Task: estimate the r2SCAN meta-GGA result for an O atom (bonded to 1 Ga and 3 Zn; 2.62 Å from the defect) at interstitial H (charge -1; as a hydroxyl; nearest metals Zn at 2.3 Å, Zn at 2.4 Å, Zn at 2.5 Å, Ga at 2.5 Å and Zn at 2.7 Å) in amorphous Ga-Zn mixed oxide with a molar Ga-to-Zn ratio of 1:5 (remark: not checked against measurements; a learned potential made the glass; metals trap two of the electrons, and in HSE06 such forms are almost never as stable as charge +1; includes a lasting rearrangement of the glass; without the cell's charged background, about 0.2 eV higher per unit of positive charge; with the core hole its sign may differ).
Answer: initial-state contribution to the O 1s binding energy shift from the average over O atoms in the defect-free film 0.17 eV and initial-state chemical shift of the O 1s XPS binding energy from the same atom's defect-free value -0.19 eV